First-principles data

We ran ωB97X-D3(BJ) on gaseous WI2 (name: tungsten diiodide) and found that its Hirshfeld partial charge on tungsten is 0.25 e, its Hirshfeld net atomic charge on each iodine is -0.13 e, its integrated spin density on the W atom (Hirshfeld partitioning) is 3.73 and its Hirshfeld spin on each I is 0.13.
When gaseous W(CO)3 (name: tricarbonyltungsten) is calculated with ωB97X-D3(BJ), the Hirshfeld partial charge on tungsten is 0.42 e and the Hirshfeld charge on each CO ligand is -0.14 e.
When gaseous W(NtBu)2⁺ (doublet, cation of: bis(tert-butylimido)tungsten) is calculated with ωB97X-D3(BJ), the Hirshfeld partial charge on tungsten is 0.89 e, the Hirshfeld charge on each tert-butylimido ligand is 0.06 e, the integrated spin density on the W atom (Hirshfeld partitioning) is 1.11 and the Hirshfeld spin population on each tert-butylimido ligand is -0.06.
We ran ωB97X-D3(BJ) on gaseous WF6 (name: tungsten hexafluoride) and found that its Hirshfeld partial charge on tungsten is 0.99 e and its Hirshfeld net atomic charge on each fluorine is -0.17 e.
We ran ωB97X-D3(BJ) on gaseous WO3 (name: tungsten trioxide) and found that its Hirshfeld partial charge on tungsten is 1.05 e and its Hirshfeld net atomic charge on each oxygen is -0.35 e.
We ran ωB97X-D3(BJ) on gaseous WCl5(OEt) (name: pentachloro(ethoxo)tungsten) and found that its Hirshfeld partial charge on tungsten is 0.62 e, its lowest net atomic charge on Cl from Hirshfeld population analysis is -0.15 e, its highest net charge on an individual chlorine atom from Hirshfeld population analysis is -0.14 e and its Hirshfeld charge on the ethoxy ligand is 0.06 e.
When gaseous W(CO)4 (name: tetracarbonyltungsten) is calculated with ωB97X-D3(BJ), the Hirshfeld partial charge on tungsten is 0.29 e, the least positive Hirshfeld partial charge among the CO ligands is -0.12 e and the most positive Hirshfeld fragment charge of any coordinated CO is -0.03 e.
When gaseous WOCl4(NCMe)⁺ (doublet, cation of: (acetonitrile)tetrachlorooxotungsten) is calculated with ωB97X-D3(BJ), the Hirshfeld partial charge on tungsten is 0.68 e, the Hirshfeld partial charge on oxygen is -0.18 e, the lowest net atomic charge on Cl from Hirshfeld population analysis is 0.02 e, the highest net charge on an individual chlorine atom from Hirshfeld population analysis is 0.09 e, the Hirshfeld charge on the acetonitrile ligand is 0.28 e and the integrated spin density on the W atom (Hirshfeld partitioning) is 0.01.
When gaseous WF2(NH2)⁻ (triplet, anion of: amidodifluorotungsten) is calculated with ωB97X-D3(BJ), the Hirshfeld partial charge on tungsten is -0.09 e, the Hirshfeld net atomic charge on each fluorine is -0.32 e, the net Hirshfeld charge on the amido (NH2) group is -0.26 e, the integrated spin density on the W atom (Hirshfeld partitioning) is 1.82, the Hirshfeld spin on each F is 0.06 and the Hirshfeld-integrated spin density on the amide (NH2) ligand is 0.06.
We ran ωB97X-D3(BJ) on gaseous WO2Et2⁺ (doublet, rearranged, cation of: diethyldioxotungsten) and found that its Hirshfeld partial charge on tungsten is 0.84 e, its Hirshfeld net atomic charge on each oxygen is -0.27 e, its integrated spin density on the W atom (Hirshfeld partitioning) is 0.19 and its Hirshfeld spin on each O is 0.02.
We ran ωB97X-D3(BJ) on gaseous WCpH2 (name: (cyclopentadienyl)dihydridotungsten) (remark: a ground state's spin is unsure) and found that its Hirshfeld partial charge on tungsten is 0.27 e, its charge on the Cp moiety from Hirshfeld population analysis is 0.07 e, its Hirshfeld net atomic charge of each hydrogen atom bonded only to the central tungsten atom is -0.17 e, its integrated spin density on the W atom (Hirshfeld partitioning) is 2.61, its Hirshfeld spin population on the Cp ligand is 0.31 and its Hirshfeld spin population per terminal H on the central W is 0.04.
We ran ωB97X-D3(BJ) on gaseous WO2Cl2 (name: dichlorodioxotungsten) and found that its Hirshfeld partial charge on tungsten is 0.78 e, its Hirshfeld net atomic charge on each oxygen is -0.30 e and its Hirshfeld net atomic charge on each chlorine is -0.09 e.